{"compound": "amorphous InGaZnO4 (a-InGaZnO4)", "system": "O atom (bonded to 2 In and 2 Zn; 3.25 Å from the defect) at interstitial H (charge -1; as H on metal; nearest metals Ga at 1.6 Å, Zn at 1.7 Å, In at 2.9 Å, Zn at 3.0 Å and Zn at 3.5 Å)", "method": "DFT (r2SCAN)", "remark": "not checked against measurements; a learned potential made the glass; usually not the lowest form at this charge; includes a lasting rearrangement of the glass; without the cell's charged background, about 0.2 eV higher per unit of positive charge; with the core hole its sign may differ", "O 1s binding energy shift in the initial-state approximation, relative to the O mean in the pristine film [eV]": -0.48, "O 1s binding energy shift without final-state effects, relative to the same atom in the absence of the defect [eV]": 0.03}